{"compound": "gaseous triisopropylgallium (Ga(iPr)3)", "system": "Ga atom (bonded to 3 C), isolated molecule", "method": "r2SCAN+rVV10", "Ga-C bond distance [Å]": 1.99}
{"compound": "Ir(111) slab with a p(2×2) array of O adatoms in threefold fcc positions (¼ monolayer)", "system": "Ga atom (bonded to 3 C, and to O of the surface) of intact adsorbed GaEt3, 0.98 nm⁻² coverage", "method": "r2SCAN+rVV10", "remark": "at best metastable, as a reacted form is lower", "Ga-C bond distance [Å]": 2.00, "d(Ga–O_surf) [Å]": 2.05, "height relative to the topmost heavy atom of the surface before adsorption [Å]": 2.1}
{"compound": "(100)-oriented Si0.5Ge0.5 in the 2×1 dimer reconstruction with one chemisorbed H at every dimer atom", "system": "Ga atom (in C2H6Ga; bonded to 2 C, and to Ge of the surface) of reacted GaMe3 (split into C2H6Ga (on Ge) and CH3 (on Si)), 0.82 nm⁻² coverage", "method": "r2SCAN+rVV10", "remark": "one random arrangement of the alloy; other products may be lower", "Ga-C bond distance [Å]": 1.96, "d(Ga–Ge_surf) [Å]": 2.44, "height relative to the topmost heavy atom of the surface before adsorption [Å]": 2.5}
{"compound": "hydroxylated α-Al2O3(0001), with 15.3 bridging OH per nm²", "system": "Ga atom (bonded to C, and to O of the surface) of intact adsorbed GaMe, coverage 0.73 per nm²", "method": "r2SCAN+rVV10", "Ga-C bond distance [Å]": 2.04, "d(Ga–O_surf) [Å]": 2.21, "height relative to the topmost heavy atom of the surface before adsorption [Å]": 2.2}